At the r2SCAN+rVV10 level, the reaction NH3(g) → NH2* + H* (dissociative adsorption; NH2 goes to the Ga atom and H to the N atom) at two bonded surface atoms (bare Ga and bare N) on clean GaN(10-10) surface with one substitutional magnesium atom at the nearest like top-layer site not directly bonded to the reacting site (1.32 nm² cell) (remark: this method missed its lab check on barriers) shows a saddle-point energy relative to the separated reactants of -0.67 eV and a ΔE‡_rev of 1.72 eV. According to PBEsol on HSE06 geometries, substitutional Mg on the Al site next to substitutional Ti on the Al site in AlN (charge -1, spin 1/2, about Cs symmetry, nucleus: Ti with 4 N at 1.90 to 2.09 Å, part of the defect and with the most spin) has a ∫(ρ↑ − ρ↓) dV over the atom's Voronoi cell of 0.789 electrons. At the r²SCAN level, an O atom (bonded to 2 In and 2 Zn; 3.63 Å from the defect) at interstitial H (charge -1; as a hydroxyl; nearest metals In at 2.4 Å, In at 2.5 Å, In at 2.6 Å, Zn at 2.6 Å and In at 2.9 Å) in amorphous In-Zn-O with In:Zn = 2:1 (remark: such values missed their lab check; a learned potential made the glass; the structure isn't a minimum in HSE06; it may ionize in a larger cell; metals trap two of the electrons, and in HSE06 such forms are almost never as stable as charge +1; includes a lasting rearrangement of the glass) shows a ¹⁷O quadrupole coupling constant (C_Q) of -2.10 MHz and a quadrupolar asymmetry parameter η_Q of 0.52. According to r2SCAN + one-dimensional multiphonon theory with HSE06 coupling, an Al antisite on the As site in AlAs (net spin 2 μB at charge +2 and 3 μB at charge +1) (remark: one charge is never the lowest (negative U); one charge would lose its carrier to a band; from an extrapolated curve; other routes probably dominate; such values missed their lab check badly, and real capture can be far faster) has an electron capture cross section by direct multiphonon emission at 300 K for the defect in charge state +2 of 7e-23 cm². According to r2SCAN+rVV10, the etch step (*N)2(*NH)SiF + HF(g) + H2O(g) → (*N)(*NH)SiF2 + *NH + H2O(g) (HF breaking the Si-N back bond (to *N), with H2O as the proton's relay) on β-Si3N4(0001) at surface densities of 6.0 F nm⁻² and 6.0 NH nm⁻² (1.50 nm² cell) has a product Si-F bond length (new bond) of 1.59 Å and a product N-H bond length (new bond) of 1.01 Å. According to r²SCAN, an O atom (bonded to 2 In and 2 Zn; 3.25 Å from the defect) at an O vacancy (charge +2; the missing O was bonded to 3 In and 1 Zn; nearest metals In at 2.2 Å, Zn at 2.2 Å, In at 2.5 Å, In at 2.5 Å and Zn at 3.2 Å) in amorphous In-Zn-O with In:Zn = 1:2 (remark: not checked against measurements; a learned potential made the glass; includes a lasting rearrangement of the glass; without the cell's charged background, about 0.2 eV higher per unit of positive charge; with the core hole its sign may differ) has an initial-state oxygen 1s core-electron binding energy minus its mean value in the film without defects of 0.06 eV and an O 1s binding energy shift without final-state effects, relative to the same atom in the absence of the defect of 0.12 eV. At the LDA on r2SCAN+rVV10 geometries level, a free-standing (010) slab of monoclinic (P21/c) Hf0.5Zr0.5O2 with 6 cation layers (Hf and Zr in alternate planes, with 1 × (3 O replaced by 2 N) on each face per 27 Å² cell) (remark: not checked against measurements) shows an absolute vacuum-level difference between the two surfaces of 0.08 eV. According to HSE06 on r2SCAN geometries, an O atom (of a hydroxyl; neighbours In at 2.13 Å (which has 6 O), In at 2.29 Å (5 O), In at 2.36 Å (6 O); H at 0.968 Å; 0.97 Å from the defect) at interstitial H (charge +1; as a hydroxyl; nearest metals In at 2.5 Å, In at 2.6 Å, In at 2.7 Å, In at 2.8 Å and In at 3.2 Å) in amorphous In-Zn-O with In:Zn = 5:1 (remark: such values missed their lab check; a learned potential made the glass) has a ¹⁷O quadrupole coupling constant (C_Q) of -6.33 MHz and a quadrupolar asymmetry parameter η_Q of 0.65. At the ωB97M-V/SMD//B3LYP-D4 level, the second transition state in the aqueous cleavage of the Si-Si bond of Si(OH)3-Si(SiH3)2GeH3 (a cluster model of SiGe) by OH⁻ (3 further explicit waters, etchant at 1 mol/L, associative path; at this point: Si-Si breaks) shows a Si-Si WBO (bond to leaving group) of 0.34, a central Si atomic charge (IAO) of 1.80 e and a partial charge on the leaving silicon from intrinsic atomic orbital analysis of -0.40 e. At the transition-state theory with Eckart tunneling on PW6B95-D3(BJ)//ωB97X-D3(BJ) level, the oxidative addition RhH(CO)3(g) + Cl2(g) → RhHCl2(CO)3(g) (remark: the same calculation in ωB97M-V missed its lab check on rates; spin-contaminated; may be far slower at low pressure) shows a log10(k_∞/cm³ molecule⁻¹ s⁻¹) at 100 °C of -22.7, a log10(k_∞/cm³ molecule⁻¹ s⁻¹) at 200 °C of -21.0, a log10(k_∞/cm³ molecule⁻¹ s⁻¹) at 300 °C of -19.8 and a log10(k_∞/cm³ molecule⁻¹ s⁻¹) at 400 °C of -18.9. At the rev-vdW-DF2 level, F at a subsurface interstitial site of the Si-terminated C49-TiSi2(021) surface (axes a < c < b, 1.2 F atoms/nm², most stable site up to 2.37 Å deep) (remark: the real surface would probably be partly covered by its own adatoms; a host atom moved far off its site; metastable, as a structure with a displaced host atom lies lower) shows a maximum host-atom displacement of 1.27 Å and an elastic strain energy stored in the host lattice of 1.38 eV. At the RPBE ΔSCF on r2SCAN+rVV10 geometries level, an O atom (bonded to H and C, and to Si of the surface) of intact adsorbed tBuOH on bare NiSi(010), in the setting Pnma, whose b is the shortest axis (coverage 0.89 per nm²) (remark: its lab check passed, but had no case like this; the thin slab distorts; the surface is metastable, as it has a lower form) shows an O 1s BE (vs. E_F, one-point calibration to experiment) of 533.62 eV. At the DLPNO-CCSD(T)/CBS//B3LYP-D4 plus ωB97M-V/SMD solvation with no outer waters level, [Pt(OH)4(H2O)2](aq) + C2H3N3(aq) = [Pt(C2H3N3)(OH)4(H2O)](aq) + H2O (ligand, in any protonation state: 1,2,4-triazole) (remark: not checked against measurements, and ωB97M-V/SMD's mean absolute error on binding constants is 9.3 log units) shows a logarithmic equilibrium constant log K at 25 °C of 8.6. According to r2SCAN+rVV10, the band of the S-H stretch of weakly hydrogen-bonded SH2 bonded to Zn (the higher in wavenumber of 2 such; one mode per cell) at the reacting site before the step S-H* + MoO2Cl2 → S-MoO2Cl* + HCl on (110) face of zinc-blende ZnS covered with one H2S per outermost zinc atom, with one in three molecules dissociated into SH and H (1.2 nm² cell) has a d_avg of the bonds involved in the stretching mode of 1.364 Å, an axial component of the bond's Cartesian interatomic force constant of 20.9 eV/Å² and a H···S hydrogen-bond length of 2.40 Å. At the rev-vdW-DF2 with HSE06 band edges level, substitutional Sn on the Al site in Al2SbAs in P-4m2, No. 115 (an ordered alloy, with the pure elements as reservoirs) (remark: not checked against measurements) shows a defect formation enthalpy with the Fermi energy at midgap of 0.92 eV and a most stable charge state with the Fermi level at midgap of 1 e. At the r²SCAN level, a Zn atom (bonded to 4 O; 3.16 Å from the defect) at interstitial H (charge -1; as a hydroxyl; nearest metals Ga at 2.4 Å, Ga at 2.5 Å, In at 2.6 Å, In at 2.7 Å and Zn at 3.2 Å) in amorphous multicomponent oxide with In, Ga and Zn cations in a mole ratio of 3:1:2 (remark: such values missed their lab check; a learned potential made the glass; it may ionize in a larger cell; metals trap two of the electrons, and in HSE06 such forms are almost never as stable as charge +1) shows an electric quadrupole interaction constant C_Q(⁶⁷Zn) of -16.1 MHz and a quadrupolar asymmetry parameter η_Q of 0.87. According to r²SCAN, an O atom (bonded to 1 In and 2 Ga; 2.63 Å from the defect) at interstitial H (charge -1; as H on metal; nearest metals Ga at 1.5 Å, In at 2.3 Å, Ga at 3.2 Å, In at 3.3 Å and Ga at 3.3 Å) in amorphous In-Ga-O with In:Ga = 1:1 (remark: such values missed their lab check; a learned potential made the glass; usually not the lowest form at this charge) has a ¹⁷O quadrupole coupling constant (C_Q) of 4.18 MHz and a quadrupolar asymmetry parameter η_Q of 0.36. At the r2SCAN+rVV10 level, the ligand transfer F* + AlCl(CH3)2 → Cl* + AlF(CH3)2, which hands Cl to the added Zr atom (originally bonded to 6 F) on β-ZrF4(100) with one extra ZrF4 unit (1.54 nm² cell) (remark: this method missed its lab check on barriers; a higher saddle may lie on the way; a lower path may exist; the saddle may be that of another motion) shows a forward activation barrier starting from the adsorbed reactant of 0.42 eV, a transition-state energy vs. reactants at infinite separation of -1.22 eV, a backward barrier from the adsorbed product state of 0.67 eV and an overall barrier including desorption (largest rise from any state to a later one) of 2.04 eV. According to optB86b-vdW on r2SCAN geometries, vacancy-assisted Sn migration in MoN in Pnma, No. 62 (on Mo's site, paired with a vacancy of Mo, axes b < c < a) (remark: not checked against measurements; the perfect host can distort, which makes this less sure; a structure wasn't relaxed in its final electronic state; activation energies built on it missed their lab check) has an activation energy for migration in the [010] direction of 3.05 eV, an upper bound on the migration barrier within the (100) plane of 3.54 eV, an upper limit on the migration energy for diffusion in all three dimensions of 3.84 eV and a maximum saddle-point energy of the dopant-moving jumps, with the lowest dopant–vacancy pair as zero of 0.54 eV. According to PBEsol on HSE06 geometries, substitutional Hf in C in Fd-3m, No. 227 (charge +1, spin 1/2, about Cs symmetry, nucleus: C with 3 C at 1.46 to 1.53 Å and 1 Hf at 1.89 Å, with the most spin, mean of 2 alike) has a ¹³C Fermi contact term a of 15.9 MHz, an anisotropic ¹³C HFC A_aniso (A∥ = A_iso + 2A_aniso) of 24.4 MHz and a ∫(ρ↑ − ρ↓) dV over the atom's Voronoi cell of 0.193 electrons. According to optB88-vdW on rev-vdW-DF2 geometries, an ordered monolayer of the phosphonic acid C7H9O3P (R-PO(OH)2 → RPO3H* + ½ H2, R = benzyl) on adsorbate-free Ni(111) surface (3.85 molecules per nm², 2 per cell) (remark: not checked against measurements; uncertain by about 0.2 μB) has a Δμ_spin of the ferromagnetic slab (coated − uncoated) of 0.2 μB per molecule. At the r²SCAN level, an O atom (bonded to 1 In, 1 Ga and 1 Zn; 3.34 Å from the defect) at an O vacancy with one H 3.0 Å away (charge -1; as H on metal; the missing O was bonded to 1 In and 2 Zn; the metals nearest to the vacant site are In at 1.5 Å, Zn at 1.7 Å, Zn at 2.6 Å, Ga at 3.1 Å and Zn at 3.1 Å) in amorphous In-Ga-Zn oxide (In:Ga:Zn = 1:1:4) (remark: such values missed their lab check; a learned potential made the glass; metals trap two of the electrons, and in HSE06 such forms are almost never as stable as charge +1) shows a ¹⁷O quadrupole coupling constant (C_Q) of 4.70 MHz and a quadrupolar asymmetry parameter η_Q of 0.42. According to ωB97M-V/C-PCM//B3LYP-D4, H3PO4-induced B–O bond rupture in aqueous solution for the borosilicate glass model B(OH)2-OSi(OH)3 (4 further explicit waters, etchant at 1 mol/L, an alternative to the lowest path found, associative path) (remark: this method missed its lab check) has an activation free energy at 25 °C (largest rise from the reactants or any earlier minimum) of 61.4 kJ/mol. At the LAK on r2SCAN geometries level, an In atom (bonded to 6 O; 3.46 Å from the defect) at an O vacancy holding one H (charge +1; as H on metal; the missing O was bonded to 3 Ga; nearest metals Ga at 2.0 Å, Ga at 2.1 Å, Ga at 2.2 Å, In at 3.5 Å and In at 3.7 Å) in amorphous In-Ga-O with In:Ga = 1:5 (remark: such values missed their lab check, which had only other elements; a learned potential made the glass) shows a ¹¹⁵In C_Q of 173 MHz. At the rev-vdW-DF2 level, the Re_5 cluster supported on bare rutile TiO2(110) (lowest form found, unreacted with the surface) (remark: the same calculation in r2SCAN+rVV10 missed its lab check; rests on an intact structure that is metastable against reacting with the surface; depends on the slab's thickness) shows an energy gain per atom on clustering of isolated adatoms (positive if clustering is favorable) of 2.23 eV and an energy to remove one atom from the cluster as an isolated adatom of 3.14 eV. At the HSE06 on r2SCAN geometries level, an O atom (bonded to 3 In and 1 Zn; 3.30 Å from the defect) at an O vacancy (charge +2; the missing O was bonded to 2 In and 2 Zn; nearest metals In at 2.4 Å, In at 2.5 Å, Zn at 2.5 Å, Zn at 2.9 Å and Zn at 2.9 Å) in amorphous In-Zn-O with In:Zn = 1:3 (remark: such values missed their lab check; a learned potential made the glass) shows a ¹⁷O quadrupole coupling constant (C_Q) of 2.82 MHz. At the r²SCAN level, Be dissolved in TaN in P-6m2, No. 187 (rich limits set by the pure elements or spontaneous vacancies, ignoring other compounds) (remark: not checked against measurements) shows an activation energy for interstitial diffusion at equilibrium under Ta-rich conditions, referenced to the most stable site of 4.45 eV and an activation energy for interstitial diffusion at equilibrium under N-rich conditions, referenced to the most stable site of 6.67 eV. According to HSE, an O vacancy holding one H (charge 0; as H on metal; the missing O was bonded to 2 In and 1 Ga; nearest metals In at 2.0 Å, In at 2.1 Å, Ga at 2.2 Å, Ga at 3.4 Å and In at 3.5 Å) in a-InGaZnO4 (cooling rate 270 K/ps) (remark: not checked against measurements; a learned potential made the glass; the structure isn't a minimum in HSE06; a separate and much higher structure than the next lower charge's) has an energy relative to the average of the two neighboring charge states (positive if this form is never stable) of 2.66 eV. According to r²SCAN, S trapped at a vacancy of Al in PtAl2 in Fm-3m (S next to 4 Pt and 6 Al, including the vacancy's formation, S taken from S2 gas, removed Al referred to the pure element) (remark: not checked against measurements) has a solution energy without ZPE correction of 0.94 eV and a solution energy E_sol including zero-point energy of 0.95 eV. At the ωB97X-D3(BJ) level, the transition state of the gas-phase protolysis Ru(dmpd)2 + CH3OH → Ru(CH3O)(dmpd) + Hdmpd (singlet path; Hdmpd: 2,4-dimethyl-1,3-pentadiene, dmpd: 2,4-dimethylpentadienyl) shows a breaking Ru–C bond length of 2.13 Å, a MBO of the breaking Ru–C bond of 1.88, a breaking H–O bond length of 1.27 Å, a MBO of the breaking H–O bond of 0.37, a forming Ru–O bond length of 2.08 Å and a Mayer's bond order for the nascent ruthenium-oxygen bond of 0.44. According to r²SCAN, the B interstitial in Ti5Si3 in P63/mcm, No. 193 (most stable site, B next to 6 Ti) has a B vibrational energy ħω (lowest of three modes, frozen host lattice) of 66 meV, an intermediate ħω of the three localized B modes in a rigid host lattice of 68 meV and a highest vibrational mode energy ħω of B (host atoms fixed) of 68 meV. According to HSE, interstitial H near the interface of amorphous HfO2 on amorphous SiO2 (1.8 Å into the amorphous HfO2 from interface 1, bonded to 1 O at charge +1, bonded to 2 Hf at charge -1, Fermi level at the VBM of amorphous HfO2, against H2 molecules) (remark: one site in one model; its depth differs with its charge; not checked against measurements) has a ΔE_f, charge state +1 of -3.19 eV.